## rutile MgF2 in P42/mnm, Mo incorporated on the Mg sublattice
DFT (r2SCAN) results
minimum Mo–F interatomic distance in charge state -2: 2.09 angstrom
molybdenum displacement from the lattice site in the -2 charge state: 0.79 angstrom